{"formula": "GaEt3 adsorbed on bare Co(0001)", "case": "molecularly adsorbed at 1.19 per nm²", "xc": "r2SCAN+rVV10", "remark": "at best metastable, as a reacted form is lower in r2SCAN+rVV10", "shortest bond from adsorbate Ga to surface Co [Å]": 2.56, "largest change in Ga-C bond length on adsorption [Å]": 0.081, "largest change in C-H bond length on adsorption [Å]": 0.032}